{"compound": "amorphous InGaZnO₄ cooled from the melt at 270 K/ps", "system": "O atom (bonded to 1 In and 2 Ga at 1.86 to 2.14 Å), defect-free quenched configuration #2", "method": "r2SCAN with semicore states", "remark": "such values missed their lab check; a learned potential made the glass", "¹⁷O QCC (C_Q) [MHz]": 5.23}